DFT results

NaB in P63/mmc by r2SCAN+rVV10 -> E$_f$ 0.0 eV atom⁻¹
Mo$_2$CrN$_3$ in Cmc2$_1$, No. 36 by MACE-MPA-0 (machine-learned potential) -> E$_f$ -0.4 eV atom⁻¹
SrCu$_2$Al$_2$O$_6$ in I4/mcm, No. 140 by PBEsol+D3(BJ) (remark: doubtful: it includes the strain energy of another functional's geometry) -> E$_f$ -1.7 eV atom⁻¹
TiWMoC2 in R3m by r2SCAN -> E$_f$ -0.3 eV atom⁻¹
MgCoGaO$_4$ in Imma, No. 74 by PBE+U -> E$_f$ -2.2 eV atom⁻¹
Zn$_2$Cd$_3$Sn$_3$O$_8$ in C2, No. 5 by PBE+D3 (remark: doubtful: it includes the strain energy of another functional's geometry) -> E$_f$ -1.2 eV atom⁻¹
Ru$_3$Ti in Immm, No. 71 by PET-MAD-S 1.6 (machine-learned potential) -> E$_f$ -0.2 eV atom⁻¹
RuPtAg$_2$Al$_8$ in C2, No. 5 by PET-OMat-S (machine-learned potential) -> E$_f$ -0.2 eV atom⁻¹
MgAl in Pm-3m by MACE-MPA-0 (machine-learned potential) -> E$_f$ 0.1 eV atom⁻¹
NaLaRu$_2$O$_6$ in Amm2, No. 38 by MACE-MPA-0 (machine-learned potential) -> E$_f$ -1.8 eV atom⁻¹
tetragonal La$_4$Ni$_3$O$_{10}$ by PBEsol -> E$_f$ -2.5 eV atom⁻¹
AuBS$_2$ in P3m1, No. 156 by SevenNet-0 (machine-learned potential) -> E$_f$ 0.1 eV atom⁻¹
B1 ScN by PBE -> E$_f$ -2.0 eV atom⁻¹ [measured: formation enthalpy -284.5 kJ/mol (single crystal, 298 K)]
Si$_3$Ge$_5$ in Pmm2, No. 25 by PBEsol -> E$_f$ 0.0 eV atom⁻¹
AlCd2InO5 in P63/mmc by r2SCAN -> E$_f$ -1.6 eV atom⁻¹
Ba3Ru2SnO9 in Cmmm by SevenNet-l3i5 (machine-learned potential) -> E$_f$ -1.8 eV atom⁻¹